Pm-3m SrTiO3(100) on Pnnm RuSb2(010), fit 2
functional: r²SCAN+rVV10
work of separation per unit area: 0.433 J m⁻²
minimum interfacial distance: 2.95 angstrom
interface dipole potential: 0.152 eV

ScPtSb(110) on top of FeSe2(001)
functional: r²SCAN+rVV10
work of separation per unit area: 1.46 J m⁻²
minimum interfacial distance: 2.52 angstrom
interface dipole potential: -0.712 eV

Mo(110) on top of zinc-blende BN(110)
functional: r²SCAN+rVV10
remark: this method failed a lab check: work of separation
work of separation per unit area: 3.24 J m⁻²

CaS(100) on top of InP(100), coincidence cell 2
functional: r²SCAN+rVV10
work of separation per unit area: 0.884 J m⁻²
minimum interfacial distance: 2.92 angstrom
interface dipole potential: -1.28 eV

Fm-3m KCl(110) on R-3m KLaO2(10-14), fit 2
functional: r²SCAN+rVV10
work of separation per unit area: 0.371 J m⁻²
minimum interfacial distance: 2.77 angstrom
interface dipole potential: 0.562 eV

Li2S(110) on top of cubic GaN(110)
functional: r²SCAN+rVV10
work of separation per unit area: 0.924 J m⁻²
minimum interfacial distance: 2.02 angstrom
interface dipole potential: -0.676 eV

P42/nmc ZrO2(001) on Fm-3m TbN(100)
functional: r²SCAN+rVV10
work of separation per unit area: 1.51 J m⁻²
minimum interfacial distance: 2.24 angstrom
interface dipole potential: 1.76 eV

BaCeO3(001) on top of SiC(110) [F-43m]
functional: r²SCAN+rVV10
work of separation per unit area: 2.18 J m⁻²
minimum interfacial distance: 1.67 angstrom
interface dipole potential: -2.28 eV

SrHfO3(010) on top of AlNbO4(001)
functional: r²SCAN+rVV10
work of separation per unit area: 1.45 J m⁻²
minimum interfacial distance: 1.91 angstrom
interface dipole potential: -1.02 eV

Sn(100) bonded to BaO-terminated BaZrO3(001)
functional: r²SCAN+rVV10
remark: this method failed a lab check: a work of adhesion's change between two substrates
interface separation energy: 0.640 J m⁻²
adhesion work (no more than twice the surface energy of the metal): 0.644 J m⁻²
Young–Dupré contact angle: 85.2 degrees

Ir(110) on top of TaIr3(110), coincidence cell 2
functional: r²SCAN+rVV10
work of separation per unit area: 7.56 J m⁻²
minimum interfacial distance: 2.74 angstrom
ΔΦ (film relative to the substrate): 0.944 eV

Pm-3m LuMg(100) on Fm-3m ZrN(100)
functional: r²SCAN+rVV10
work of separation per unit area: 2.17 J m⁻²
minimum interfacial distance: 2.39 angstrom
ΔΦ (film relative to the substrate): 1.08 eV

LiCl(100) on top of Sr3BiN(110), coincidence cell 2
functional: r²SCAN+rVV10
work of separation per unit area: 0.476 J m⁻²
minimum interfacial distance: 1.95 angstrom
interface dipole potential: 0.909 eV

Au(110) on top of PbF2(111), coincidence cell 2
functional: r²SCAN+rVV10
remark: this method failed a lab check: work of separation
work of separation per unit area: 0.599 J m⁻²

CaZrO3(010) on top of GaP(110)
functional: r²SCAN+rVV10
work of separation per unit area: 1.14 J m⁻²
minimum interfacial distance: 1.98 angstrom
interface dipole potential: -1.79 eV

ScGe2(010) on top of hexagonal GaN(11-20)
functional: r²SCAN+rVV10
remark: this method failed a lab check: work of separation
work of separation per unit area: 2.90 J m⁻²

NaH(100) on top of CaO(100)
functional: r²SCAN+rVV10
work of separation per unit area: 1.04 J m⁻²
minimum interfacial distance: 2.38 angstrom
interface dipole potential: 0.251 eV

Ru(0001) on top of SrTiO3(100), coincidence cell 2
functional: r²SCAN+rVV10
remark: this method failed a lab check: work of separation
work of separation per unit area: 1.80 J m⁻²

Ca(100) on top of SrO(100)
functional: r²SCAN+rVV10
remark: this method failed a lab check: work of separation
work of separation per unit area: 0.634 J m⁻²

rock-salt NbN(100) on top of FePd(001)
functional: r²SCAN+rVV10
work of separation per unit area: 2.56 J m⁻²
minimum interfacial distance: 2.12 angstrom
ΔΦ (film relative to the substrate): -1.23 eV

BaSiN2(010) on top of La2Si2O7(011)
functional: r²SCAN+rVV10
work of separation per unit area: 1.02 J m⁻²
minimum interfacial distance: 2.65 angstrom
interface dipole potential: -0.526 eV

I4/mmm Dy2O2Te(103) on Fm-3m PbS(110)
functional: r²SCAN+rVV10
work of separation per unit area: 0.749 J m⁻²
minimum interfacial distance: 2.58 angstrom
interface dipole potential: 0.159 eV

HgF2(111) on top of MoSe2(0001)
functional: r²SCAN+rVV10
work of separation per unit area: 0.408 J m⁻²
minimum interfacial distance: 2.85 angstrom
interface dipole potential: 1.30 eV

P-3m1 TiSe2(0001) on P63mc AlN(0001)A
functional: r²SCAN+rVV10
remark: this method failed a lab check: work of separation
work of separation per unit area: 1.28 J m⁻²